{"compound": "the gas-phase dissociation SiH3(NEtMe)⁺ → SiH3 + NEtMe⁺ (rearranged)", "method": "ωB97M-V//ωB97X-D3(BJ)", "remark": "not checked against measurements", "ΔE of dissociation at 0 K [eV]": 1.04}
{"compound": "H interstitial in amorphous In-Ga-Zn-O (In:Ga:Zn = 3:1:2)", "system": "168-atom supercell, sample 4", "method": "DD-PBE0", "remark": "a learned potential made the glass; not checked against measurements", "energy below the CB edge at which the formation energies of the most stable +1 site and the most stable -1 site cross (hydride only for charge -1) [eV]": -0.79, "thermodynamic (+1/-1) level measured downwards from the conduction band minimum, with the site optimized separately for each charge state [eV]": -0.40}
{"compound": "isolated neutral Ca–Sr diatomic system", "system": "lowest-lying state found, measured from the free-atom dissociation limit", "method": "scalar-relativistic ωB97M-V", "remark": "not checked against measurements", "V(r = 3.25 Å) [eV]": 0.748, "V(r = 3.5 Å) [eV]": 0.344, "V(r = 3.75 Å) [eV]": 0.114, "V(r = 4 Å) [eV]": -0.009}
{"compound": "an isolated pair of neutral Ne and Zr atoms", "system": "lowest electronic state found, spin-unrestricted", "method": "scalar-relativistic r2SCAN", "remark": "spin-contaminated, so the true ground state's may differ", "2M_S at R = 1.8 Å": 2}
{"compound": "silicon", "system": "Si_i–B_Si pair, charge 0, spin 1/2, about Cs symmetry, nucleus: Si with 4 Si at 2.33 to 2.36 Å, 3.25 Å from the atom with the most spin", "method": "PBEsol on HSE06 geometries", "remark": "this charge is never the stable one; the isotropic part lacks core polarization", "isotropic part of the ²⁹Si hyperfine tensor [MHz]": -60.1, "anisotropic ²⁹Si hyperfine constant b (A∥ = a + 2b) [MHz]": -13.5}
{"compound": "clean Ir(111)", "system": "Cl atom (bonded to 3 Ir of the surface) of reacted SiMe3Cl (split into C3H9Si (on Ir) and Cl (on Ir)), θ = 0.98 nm⁻²", "method": "r2SCAN ΔSCF on r2SCAN+rVV10 geometries", "remark": "its lab check passed, but had no case like this; other products may be lower", "binding energy E_b of the chlorine 2p3/2 level with respect to the Fermi energy after calibration to one experimental line [eV]": 198.78}
{"compound": "N2 adsorbed on the Co (0001) facet", "method": "r2SCAN+rVV10//rev-vdW-DF2", "remark": "the same calculation in rev-vdW-DF2 missed its lab check", "E_ad (negative = bound) [eV]": -0.59, "energy of formation from NH3(g) and H2(g) [eV]": 1.40}
{"compound": "gaseous benzaldehyde", "system": "C atom (bonded to H and 2 C; C-C 1.38 to 1.40 Å; one of 2 alike), single molecule in vacuum", "method": "HSE06 ΔSCF on r2SCAN+rVV10 geometries", "carbon 1s ionisation energy referred to the vacuum level and calibrated against one measured line [eV]": 290.68, "C 1s binding energy shift relative to C bonded to 4 H in gas-phase CH4 [eV]": -0.16}
{"compound": "CHCO* dissociation to CHC* + O* on CH3C/Rh(111) with 6.0 CH3C species/nm²", "system": "in-plane cell area 1.01 nm²", "method": "r2SCAN+rVV10//rev-vdW-DF2", "remark": "the same calculation in rev-vdW-DF2 missed its lab check on clean surfaces' barriers; the slab's lower magnetic state isn't used", "intrinsic activation energy of the surface step, from the adsorbed reactant [eV]": 2.36, "reverse reaction barrier with respect to separately adsorbed products [eV]": 1.57, "transition-state destabilisation relative to the clean surface, both energies referenced to the gas (positive = less stable) [eV]": 0.53}
{"compound": "In-doped 3C-SiC (F-43m) with 3.7% of the C sites substituted (1.8×10²¹ cm⁻³)", "system": "regularly spaced neutral dopants, constrained to the pristine r2SCAN cell, no SO coupling", "method": "TASK on r2SCAN geometries", "remark": "not checked against measurements", "doping-induced shift of the lowest level of the split valence band edge (majority spin) [eV]": -0.267, "weight of the valence band maximum (VBM) state in its lowest split level, majority spin [%]": 79, "ΔE on doping, 2nd-lowest split VBM level (majority spin) [eV]": 2.153, "spectral weight of the second-lowest-energy component of the split valence band maximum in the majority-spin channel [%]": 11}
{"compound": "dissociative electron attachment to gas-phase GeH2I yielding I⁻ and GeH2", "method": "r2SCAN-D4//ωB97X-D3(BJ)", "remark": "not checked against measurements", "0 K thermochemical threshold energy [eV]": -0.91}
{"compound": "3-layer MoSe2 with AbA BcB CbC stacking", "system": "bottom-up stacking notation, uppercase anions", "method": "rev-vdW-DF2", "remark": "not checked against measurements", "lattice const. (fixed to the 1L value) [Å]": 3.294, "interlayer binding energy per interface [meV/Å^2]": 22.78, "electrostatic potential of the top vacuum region relative to the bottom one [mV]": -54.6, "out-of-plane 2D polarisation (positive upwards) [pC/m]": -0.483}